DFT results

formula, symmetry, method, remark, ΔEf [eV atom⁻¹]
YPt3B2, #191, GGA-PBEsol, -, -0.61
PbBe3S3Se, #25, DFT-LDA, -, -0.77
MgGeZn4O6, #143, r2SCAN meta-GGA, doubtful: it includes the strain energy of another functional's geometry, -1.73
Heusler TiPd2Al, Fm-3m, GGA-PBEsol, -, -0.77